| crystal | symmetry | system | theory | result |
|---|---|---|---|---|
| BiSbTe3 | - | sheet | LDA (VWN) | calculated band gap 0.7 eV |
| FeB-type TiSi | Pnma | +1% uniaxial strain along [001] | r²SCAN | volume 15 Å³ per atom |
| rubidium palladium carbide (Rb2PdC2) | P-3m1 | with the lattice vectors of K2PdC2 | LDA | lowest optical phonon at the zone centre (negative if imaginary) 47.34 cm⁻¹; mean electronic relative permittivity 5.492; long-wavelength refractive index (mean over directions) 2.344 |
| hafnium(IV) telluride (HfTe2) | P-3m1 | under an applied pressure of 6 GPa | PBE+D3(BJ) | change in volume -11.44 % |